Computed values

* beta-trisilicon tetranitride, antimony dopant on a nitrogen site, in its lowest form at each charge: DD-r2SCAN (remark: not checked against measurements) defect relaxation volume for q = 0 15.6 Å³, strain derivative of the formation energy in charge state 0 under tensile biaxial strain in the (001) plane -399 meV/%, lowest slope of formation energy vs. tensile strain among defect orientations, uniaxial stress along [100], charge 0 -307 meV/%, strain derivative of the defect formation energy for uniaxial stress along [100] (tensile strain positive), charge state 0, maximum over defect orientations 113 meV/%
* sapphire (aluminum(III) oxide), mercury dopant on an aluminum site, in its lowest form at each charge: HSE (remark: not checked against measurements) relaxation volume in charge state -1 with the Fermi level at the valence band maximum 14.3 Å³, relaxation volume at charge -1, Fermi level at the bottom of the conduction band 6.1 Å³, strain derivative of the defect formation energy, dE_f/dε, for biaxial tension in the (001) plane, q = -1, E_F at the VBM -521 meV/%, dE_f/dε (uniaxial stress ∥ [100], tensile ε > 0, q = -1, E_F = E_VBM) -183 meV/%
* c-elemental silicon, rhodium at a substitutional site, in its lowest form at each charge: DD-r2SCAN (remark: the spin is unsure) relaxation volume in charge state -1 with the Fermi level at the valence band maximum -5.4 Å³, relaxation volume at charge -1, Fermi level at the bottom of the conduction band -2.6 Å³, biaxial strain coefficient of the defect formation energy ((001) plane, tensile positive), lowest value over all orientations, charge state -1, Fermi energy at the valence-band edge -41 meV/%, max. slope of formation energy vs. (001) biaxial tensile strain across orientational variants of the defect, q = -1, E_F = VBM 83 meV/%, lowest slope of formation energy vs. tensile strain among defect orientations, uniaxial stress along [110], charge -1, Fermi level at the valence band maximum -111 meV/%, maximum strain derivative of the defect formation energy over orientations, uniaxial tension along [110], charge state -1, Fermi level at the VBM 73 meV/%
* cubic calcium difluoride, interstitial copper, in the lowest form on its migration path: r²SCAN (remark: not checked against measurements) relaxation volume in charge state +1 with the Fermi level at the valence band maximum 8.3 Å³, relaxation volume at charge +1, Fermi level at the bottom of the conduction band 19.0 Å³
* HfO2 [Pca21], interstitial Fe, in the lowest form on its migration path: GGA-PBEsol (remark: a rival form or path lies close; not checked against measurements) relaxation volume in charge state +3 with the Fermi level at the valence band maximum 14.2 Å³, relaxation volume at charge +3, Fermi level at the bottom of the conduction band 19.7 Å³
* 3C-metallic silver, niobium at a substitutional site: GGA-PBEsol (remark: this method missed its lab check) trace of the relaxation volume tensor 1.4 Å³, rate of change of formation energy with (111) in-plane biaxial tensile strain -12 meV/%, ∂E_form/∂ε for [100] uniaxial loading with free lateral relaxation, tensile strain positive -2 meV/%
* nickel disilicide [Fm-3m], sulfur dopant on a silicon site: GGA-PBEsol (remark: not checked against measurements) trace of the relaxation volume tensor 2.7 Å³, rate of change of formation energy with (001) in-plane biaxial tensile strain -16 meV/%, ∂E_form/∂ε for [100] uniaxial loading with free lateral relaxation, tensile strain positive -5 meV/%
* elemental rhodium [Fm-3m], copper-vacancy complex (Cu_Rh–V_Rh), in the lowest form on its migration path: RPBE (remark: a rival form or path lies close; the same calculation in PBEsol missed its lab check) trace of the relaxation volume tensor -5.8 Å³
* C-type yttrium sesquioxide, interstitial oxygen, in its lowest form at each charge: HSE (remark: not checked against measurements) defect relaxation volume for q = 0 7.8 Å³, min. slope of formation energy vs. (001) biaxial tensile strain across orientational variants of the defect, charge 0 -102 meV/%, max. slope of formation energy vs. (001) biaxial tensile strain across orientational variants of the defect, charge 0 -49 meV/%, lowest slope of formation energy vs. tensile strain among defect orientations, uniaxial stress along [110], charge 0 -77 meV/%, strain derivative of the defect formation energy for uniaxial stress along [110] (tensile strain positive), charge state 0, maximum over defect orientations 10 meV/%
* gold dialuminide [Fm-3m], interstitial nitrogen: r²SCAN relaxation volume in a 192-site supercell 8.6 Å³, nearest defect atom–Al distance 1.99 Å, net atomic charge of the N defect atom from Bader analysis -2.36 e
* beta-gallium sesquioxide [C2/m], carbon-magnesium pair (C_O–Mg_Ga), in its lowest form at each charge: HSE (remark: not checked against measurements) defect relaxation volume for q = 0 6.2 Å³
* rock salt magnesium monoxide, lithium-vacancy pair (Li_Mg–V_Mg), in its lowest form at each charge: HSEsol (remark: not checked against measurements) relaxation volume in charge state -1 with the Fermi level at the valence band maximum 1.8 Å³, relaxation volume at charge -1, Fermi level at the bottom of the conduction band -8.3 Å³